Simulation summary

At the a collision-limit estimate on ωB97M-V//PBE0-D3(BJ) level, the gas-phase reaction Ru(dmbd)(CO)3 → Ru(dmbd)(CO)2 + CO (dmbd: 2,3-dimethylbutadiene) (remark: not checked against measurements) shows a log10 of the upper limit to the high-pressure-limit rate constant (s⁻¹) at 200 °C of 0.7, a log10 of the upper limit to the high-pressure-limit rate constant (s⁻¹) at 300 °C of 3.8 and a log10 of the upper limit to the high-pressure-limit rate constant (s⁻¹) at 400 °C of 6.0. At the a collision-limit estimate on ωB97M(2)//PBE0-D3(BJ) level, the gas-phase reaction AlBr3(OMe2) → AlBr3 + Me2O (remark: not checked against measurements) shows a log10 of the upper limit to the high-pressure-limit rate constant (s⁻¹) at 200 °C of 3.5, a log10 of the upper limit to the high-pressure-limit rate constant (s⁻¹) at 300 °C of 6.1 and a log10 of the upper limit to the high-pressure-limit rate constant (s⁻¹) at 400 °C of 7.8. According to a collision-limit estimate on ωB97M-V//PBE0-D3(BJ), the gas-phase reaction SeMe(SiH3) → SeMe + SiH3 (remark: not checked against measurements) has a log10 of the upper limit to the high-pressure-limit rate constant (s⁻¹) at 200 °C of -16.1, a log10 of the upper limit to the high-pressure-limit rate constant (s⁻¹) at 300 °C of -10.2 and a log10 of the upper limit to the high-pressure-limit rate constant (s⁻¹) at 400 °C of -6.1. According to a collision-limit estimate on ωB97M-V//PBE0-D3(BJ), the gas-phase reaction BiCl2(OtBu) → BiCl2 + OtBu (remark: not checked against measurements) has a log10 of the upper limit to the high-pressure-limit rate constant (s⁻¹) at 200 °C of -8.1, a log10 of the upper limit to the high-pressure-limit rate constant (s⁻¹) at 300 °C of -3.3 and a log10 of the upper limit to the high-pressure-limit rate constant (s⁻¹) at 400 °C of 0.1. At the a collision-limit estimate on ωB97M(2)//PBE0-D3(BJ) level, the gas-phase reaction HfCl3(OiPr) → HfCl3 + OiPr (remark: not checked against measurements) shows a log10 of the upper limit to the high-pressure-limit rate constant (s⁻¹) at 200 °C of -39.9, a log10 of the upper limit to the high-pressure-limit rate constant (s⁻¹) at 300 °C of -29.7 and a log10 of the upper limit to the high-pressure-limit rate constant (s⁻¹) at 400 °C of -22.6. At the a collision-limit estimate on ωB97M(2)//PBE0-D3(BJ) level, the gas-phase reaction NbO(NMe2)3 → NbO(NMe2)2 + NMe2 (remark: not checked against measurements) shows a log10 of the upper limit to the high-pressure-limit rate constant (s⁻¹) at 200 °C of -19.0, a log10 of the upper limit to the high-pressure-limit rate constant (s⁻¹) at 300 °C of -12.3 and a log10 of the upper limit to the high-pressure-limit rate constant (s⁻¹) at 400 °C of -7.5. According to a collision-limit estimate on ωB97M(2)//PBE0-D3(BJ), the gas-phase reaction W(NtBu)2F2 → W(NtBu)2F + F (remark: not checked against measurements) has a log10 of the upper limit to the high-pressure-limit rate constant (s⁻¹) at 200 °C of -43.9, a log10 of the upper limit to the high-pressure-limit rate constant (s⁻¹) at 300 °C of -33.0 and a log10 of the upper limit to the high-pressure-limit rate constant (s⁻¹) at 400 °C of -25.4. According to a collision-limit estimate on ωB97M-V//PBE0-D3(BJ), the gas-phase reaction RuH2(CO)4 → RuH(CO)4 + H (remark: not checked against measurements) has a log10 of the upper limit to the high-pressure-limit rate constant (s⁻¹) at 200 °C of -17.0, a log10 of the upper limit to the high-pressure-limit rate constant (s⁻¹) at 300 °C of -11.1 and a log10 of the upper limit to the high-pressure-limit rate constant (s⁻¹) at 400 °C of -6.9. At the a collision-limit estimate on r2SCAN-D4//PBE0-D3(BJ) level, the gas-phase reaction Sn(allyl)2 → Sn(allyl) + allyl (remark: not checked against measurements) shows a log10 of the upper limit to the high-pressure-limit rate constant (s⁻¹) at 200 °C of 1.7, a log10 of the upper limit to the high-pressure-limit rate constant (s⁻¹) at 300 °C of 4.7 and a log10 of the upper limit to the high-pressure-limit rate constant (s⁻¹) at 400 °C of 6.8. At the a collision-limit estimate on ωB97M(2)//PBE0-D3(BJ) level, the gas-phase reaction CoCl2(NCMe) → CoCl2 + MeCN (NCMe: acetonitrile) (remark: not checked against measurements) shows a log10 of the upper limit to the high-pressure-limit rate constant (s⁻¹) at 200 °C of 6.7, a log10 of the upper limit to the high-pressure-limit rate constant (s⁻¹) at 300 °C of 8.2 and a log10 of the upper limit to the high-pressure-limit rate constant (s⁻¹) at 400 °C of 9.3. At the a collision-limit estimate on CCSD(T)//PBE0-D3(BJ) level, the gas-phase reaction [Al(NHMe)3]2 → 2 Al(NHMe)3 (remark: not checked against measurements) shows a log10 of the upper limit to the high-pressure-limit rate constant (s⁻¹) at 200 °C of -4.1, a log10 of the upper limit to the high-pressure-limit rate constant (s⁻¹) at 300 °C of 0.1 and a log10 of the upper limit to the high-pressure-limit rate constant (s⁻¹) at 400 °C of 3.1. According to a collision-limit estimate on CCSD(T)//PBE0-D3(BJ), the gas-phase reaction FeCpMe(CO)2 → FeMe(CO)2 + Cp (remark: not checked against measurements; a ground state's spin is unsure; a large T1 diagnostic) has a log10 of the upper limit to the high-pressure-limit rate constant (s⁻¹) at 200 °C of -25.4, a log10 of the upper limit to the high-pressure-limit rate constant (s⁻¹) at 300 °C of -17.0 and a log10 of the upper limit to the high-pressure-limit rate constant (s⁻¹) at 400 °C of -11.1. According to a collision-limit estimate on CCSD(T)//PBE0-D3(BJ), the gas-phase reaction YCp2(iPr) → YCp2 + iPr (remark: not checked against measurements; the program warned about an electronic state) has a log10 of the upper limit to the high-pressure-limit rate constant (s⁻¹) at 200 °C of -8.9, a log10 of the upper limit to the high-pressure-limit rate constant (s⁻¹) at 300 °C of -3.8 and a log10 of the upper limit to the high-pressure-limit rate constant (s⁻¹) at 400 °C of -0.3. At the a collision-limit estimate on ωB97M(2)//PBE0-D3(BJ) level, the gas-phase reaction AlEt3(SMe2) → AlEt3 + Me2S (remark: not checked against measurements) shows a log10 of the upper limit to the high-pressure-limit rate constant (s⁻¹) at 200 °C of 10.5, a log10 of the upper limit to the high-pressure-limit rate constant (s⁻¹) at 300 °C of 11.9 and a log10 of the upper limit to the high-pressure-limit rate constant (s⁻¹) at 400 °C of 12.8. According to a collision-limit estimate on r2SCAN-D4//PBE0-D3(BJ), the gas-phase reaction In(triaz)3 → In(triaz)2 + triaz (triaz: 1,3-diisopropyltriazenido) (remark: not checked against measurements) has a log10 of the upper limit to the high-pressure-limit rate constant (s⁻¹) at 200 °C of -9.5, a log10 of the upper limit to the high-pressure-limit rate constant (s⁻¹) at 300 °C of -3.7 and a log10 of the upper limit to the high-pressure-limit rate constant (s⁻¹) at 400 °C of 0.3. According to a collision-limit estimate on r2SCAN-D4//PBE0-D3(BJ), the gas-phase reaction TeI → Te + I (remark: not checked against measurements; spin-orbit coupling is treated only roughly) has a log10 of the upper limit to the high-pressure-limit rate constant (s⁻¹) at 200 °C of -6.1, a log10 of the upper limit to the high-pressure-limit rate constant (s⁻¹) at 300 °C of -2.5 and a log10 of the upper limit to the high-pressure-limit rate constant (s⁻¹) at 400 °C of 0.0. At the a collision-limit estimate on ωB97M(2)//PBE0-D3(BJ) level, the gas-phase reaction Ir(thd)(chd) → Ir(chd) + thd (chd: 1,3-cyclohexadiene, thd: 2,2,6,6-tetramethyl-3,5-heptanedionato) (remark: not checked against measurements) shows a log10 of the upper limit to the high-pressure-limit rate constant (s⁻¹) at 200 °C of -36.3, a log10 of the upper limit to the high-pressure-limit rate constant (s⁻¹) at 300 °C of -26.0 and a log10 of the upper limit to the high-pressure-limit rate constant (s⁻¹) at 400 °C of -18.8. According to a collision-limit estimate on ωB97M-V//PBE0-D3(BJ), the gas-phase reaction MoCl5(SH) → MoCl5 + SH (remark: not checked against measurements; unsure, as CCSD(T) disagrees; at the collision or kT/h limit) has a log10 of the upper limit to the high-pressure-limit rate constant (s⁻¹) at 300 °C of 13.1 and a log10 of the upper limit to the high-pressure-limit rate constant (s⁻¹) at 400 °C of 13.1. At the a collision-limit estimate on ωB97M(2)//PBE0-D3(BJ) level, the gas-phase reaction Si(NH2)(NMe2)3 → Si(NMe2)3 + NH2 (remark: not checked against measurements) shows a log10 of the upper limit to the high-pressure-limit rate constant (s⁻¹) at 200 °C of -32.6, a log10 of the upper limit to the high-pressure-limit rate constant (s⁻¹) at 300 °C of -23.7 and a log10 of the upper limit to the high-pressure-limit rate constant (s⁻¹) at 400 °C of -17.4. At the a collision-limit estimate on ωB97M-V//PBE0-D3(BJ) level, the gas-phase reaction VCp2 → VCp + Cp (remark: not checked against measurements) shows a log10 of the upper limit to the high-pressure-limit rate constant (s⁻¹) at 200 °C of -34.9, a log10 of the upper limit to the high-pressure-limit rate constant (s⁻¹) at 300 °C of -25.2 and a log10 of the upper limit to the high-pressure-limit rate constant (s⁻¹) at 400 °C of -18.4. At the a collision-limit estimate on ωB97M-V//PBE0-D3(BJ) level, the gas-phase reaction CCl → C + Cl (remark: not checked against measurements) shows a log10 of the upper limit to the high-pressure-limit rate constant (s⁻¹) at 200 °C of -29.8, a log10 of the upper limit to the high-pressure-limit rate constant (s⁻¹) at 300 °C of -21.9 and a log10 of the upper limit to the high-pressure-limit rate constant (s⁻¹) at 400 °C of -16.4. According to a collision-limit estimate on PBE0-D3(BJ), the gas-phase reaction CuCl(CO) → CuCl + CO (remark: not checked against measurements) has a log10 of the upper limit to the high-pressure-limit rate constant (s⁻¹) at 200 °C of -1.8, a log10 of the upper limit to the high-pressure-limit rate constant (s⁻¹) at 300 °C of 1.5 and a log10 of the upper limit to the high-pressure-limit rate constant (s⁻¹) at 400 °C of 3.9. According to a collision-limit estimate on ωB97M-V//PBE0-D3(BJ), the gas-phase reaction HfMe4 → HfMe3 + Me (remark: not checked against measurements) has a log10 of the upper limit to the high-pressure-limit rate constant (s⁻¹) at 200 °C of -19.7, a log10 of the upper limit to the high-pressure-limit rate constant (s⁻¹) at 300 °C of -13.0 and a log10 of the upper limit to the high-pressure-limit rate constant (s⁻¹) at 400 °C of -8.3. According to a collision-limit estimate on r2SCAN-D4//PBE0-D3(BJ), the gas-phase reaction AsEt3 → AsEt2 + Et (remark: not checked against measurements) has a log10 of the upper limit to the high-pressure-limit rate constant (s⁻¹) at 200 °C of -5.7, a log10 of the upper limit to the high-pressure-limit rate constant (s⁻¹) at 300 °C of -1.2 and a log10 of the upper limit to the high-pressure-limit rate constant (s⁻¹) at 400 °C of 1.9. At the a collision-limit estimate on ωB97M-V//PBE0-D3(BJ) level, the gas-phase reaction BMe2(OAc) → BMe2 + OAc (remark: not checked against measurements) shows a log10 of the upper limit to the high-pressure-limit rate constant (s⁻¹) at 200 °C of -42.1, a log10 of the upper limit to the high-pressure-limit rate constant (s⁻¹) at 300 °C of -31.2 and a log10 of the upper limit to the high-pressure-limit rate constant (s⁻¹) at 400 °C of -23.5. At the a collision-limit estimate on ωB97M-V//PBE0-D3(BJ) level, the gas-phase reaction Si(nBu)F3 → SiF3 + nBu (remark: not checked against measurements) shows a log10 of the upper limit to the high-pressure-limit rate constant (s⁻¹) at 200 °C of -26.1, a log10 of the upper limit to the high-pressure-limit rate constant (s⁻¹) at 300 °C of -18.0 and a log10 of the upper limit to the high-pressure-limit rate constant (s⁻¹) at 400 °C of -12.3. According to a collision-limit estimate on ωB97M-V//PBE0-D3(BJ), the gas-phase reaction Hf(MeCp)H3 → Hf(MeCp)H2 + H (remark: not checked against measurements) has a log10 of the upper limit to the high-pressure-limit rate constant (s⁻¹) at 200 °C of -19.5, a log10 of the upper limit to the high-pressure-limit rate constant (s⁻¹) at 300 °C of -13.1 and a log10 of the upper limit to the high-pressure-limit rate constant (s⁻¹) at 400 °C of -8.5. According to a collision-limit estimate on r2SCAN-D4//PBE0-D3(BJ), the gas-phase reaction Al(NH2)(NMe2)2 → Al(NMe2)2 + NH2 (remark: not checked against measurements) has a log10 of the upper limit to the high-pressure-limit rate constant (s⁻¹) at 200 °C of -27.9, a log10 of the upper limit to the high-pressure-limit rate constant (s⁻¹) at 300 °C of -19.9 and a log10 of the upper limit to the high-pressure-limit rate constant (s⁻¹) at 400 °C of -14.2. According to a collision-limit estimate on PBE0-D3(BJ), the gas-phase reaction Ta(SiH3)Cl4 → TaCl4 + SiH3 (remark: not checked against measurements) has a log10 of the upper limit to the high-pressure-limit rate constant (s⁻¹) at 200 °C of -2.4, a log10 of the upper limit to the high-pressure-limit rate constant (s⁻¹) at 300 °C of 1.1 and a log10 of the upper limit to the high-pressure-limit rate constant (s⁻¹) at 400 °C of 3.5. According to a collision-limit estimate on r2SCAN-D4//PBE0-D3(BJ), the gas-phase reaction [VH4]2 → 2 VH4 (remark: not checked against measurements; a species has a lower, rearranged form) has a log10 of the upper limit to the high-pressure-limit rate constant (s⁻¹) at 200 °C of -11.9, a log10 of the upper limit to the high-pressure-limit rate constant (s⁻¹) at 300 °C of -6.8 and a log10 of the upper limit to the high-pressure-limit rate constant (s⁻¹) at 400 °C of -3.2. At the a collision-limit estimate on CCSD(T)//PBE0-D3(BJ) level, the gas-phase reaction FeCl3 → FeCl2 + Cl (remark: not checked against measurements; a large T1 diagnostic) shows a log10 of the upper limit to the high-pressure-limit rate constant (s⁻¹) at 200 °C of -10.6, a log10 of the upper limit to the high-pressure-limit rate constant (s⁻¹) at 300 °C of -6.0 and a log10 of the upper limit to the high-pressure-limit rate constant (s⁻¹) at 400 °C of -2.7. According to a collision-limit estimate on ωB97M-V//PBE0-D3(BJ), the gas-phase reaction InMe2(NHiPr) → InMe2 + NHiPr (remark: not checked against measurements) has a log10 of the upper limit to the high-pressure-limit rate constant (s⁻¹) at 200 °C of -12.7, a log10 of the upper limit to the high-pressure-limit rate constant (s⁻¹) at 300 °C of -6.9 and a log10 of the upper limit to the high-pressure-limit rate constant (s⁻¹) at 400 °C of -2.9.